Calculated properties

| formula | space group | case | theory | remark | result |
|---|---|---|---|---|---|
| ZnAl2GeN4 | Pm | on the lattice of ZnAl2SnN4 | r²SCAN | without LO-TO splitting | highest optical phonon frequency at Γ 750 1/cm |
| Zn3SO2 | Pm, no. 6 | - | r²SCAN | - | E_f -1.3 eV atom⁻¹ |
| GaSc2N3 | Immm, no. 71 | -1.2% biaxial strain in the (001) plane | GGA-PBEsol | - | strain energy Es 4.886 meV/atom; mean in-plane normal stress in the tension-positive convention -5.880 GPa |
| In3Mg | I4/mmm, no. 139 | - | r2SCAN+rVV10 | - | atomic volume 24 A^3/atom |
| ordered In0.2Ga0.4Al0.4As | Imm2, no. 44 | - | GGA-PBEsol | - | frequency of the lowest Γ-point optical mode (negative values denote imaginary frequencies) 49.08 1/cm |
| CuSnGe | F-43m, no. 216 | - | AM05 | doubtful | near-Fermi-level density of states (DOS, window half-width ≈ 0.2 eV) 0.496 states/eV per atom; mean Fermi velocity ⟨vF⟩ 9.997 10⁵ m/s |
| PoTeCl2 | C2/m | - | LDA | - | E_f -0.5 eV atom⁻¹ |
| Ge2N2S | I4/mmm, no. 139 | - | WC | - | E_f 0.2 eV atom⁻¹ |